* 4H-SiC, Li_i, 4H polytype, charge +1, no free-carrier scattering, 1e20 defects/cm³, 300 K, relaxation-time approximation: PBEsol (partly with r2SCAN force constants) + T-matrix and Boltzmann transport (remark: the same calculation in r2SCAN missed its lab check on dopants that give free carriers; the defect's scattering is probably a little low) phonon frequency (below which 50% of the heat is carried) 4.2 THz, phonon mean free path (below which 50% of the heat is carried) 1100 nm